Q: What does GGA-PBEsol give for SrZrAu2 (P4/mmm)?
A: The density of states within about 0.2 eV of the Fermi level is 0.927 states/eV per atom, the mean Fermi velocity is 3.389 10⁵ m/s, the shear modulus (Hill average) is 27.72 GPa, the Young's modulus (Hill average) is 74.56 GPa, the elastic constant C11 is 101.0 GPa and the elastic constant C12 is 73.93 GPa.

Task: estimate the r²SCAN result for Pd3Si2 (R-3m) (+2.4% biaxial strain in the (0001) plane).
Answer: density of states within about 0.2 eV of the Fermi level 0.471 states/eV per atom and mean in-plane stress, positive in tension 4.136 GPa

Q: What does r²SCAN give for RhAu₂Zn₃ (No. 123)?
A: The density of states within about 0.2 eV of the Fermi level is 0.244 states/eV per atom, the Drude plasma energy (mean over directions) is 6.758 eV, the Drude plasma energy (in the basal plane) is 6.801 eV, the Drude plasma energy (along c) is 6.672 eV, the resistivity times mean free path, ρλ (mean over directions) is 11.50 10⁻¹⁶ Ω m² and the resistivity times mean free path, ρλ (in the basal plane) is 11.08 10⁻¹⁶ Ω m².

Q: What does r2SCAN+SOC give for CaRu₂GeAs (No. 107) ((100)-plane biaxial strain: +0.5%)?
A: The density of states within about 0.2 eV of the Fermi level is 0.518 states/eV per atom, the energy relative to the unstrained cell is 0.557 meV/atom and the mean in-plane stress, positive in tension is 0.981 GPa.

Task: estimate the GGA-PBEsol result for Ti₂Ag (No. 139) (-1.5% [001] uniaxial strain, lateral dimensions fixed).
Answer: density of states within about 0.2 eV of the Fermi level 0.679 states/eV per atom, mean Fermi velocity 3.346 10⁵ m/s, energy relative to the unstrained cell 1.584 meV/atom and uniaxial stress, positive in tension -2.371 GPa

Q: What does DFT-LDA give for ScZn₂ (No. 189)?
A: The density of states within about 0.2 eV of the Fermi level is 0.516 states/eV per atom.

Q: What does AM05+SOC give for 1T-platinum(IV) selenide (No. 164)?
A: The density of states within about 0.2 eV of the Fermi level is 0.224 states/eV per atom.

Q: What does DFT-LDA give for HfNb₂Mn (No. 71)?
A: The density of states within about 0.2 eV of the Fermi level is 0.769 states/eV per atom and the mean Fermi velocity is 4.197 10⁵ m/s.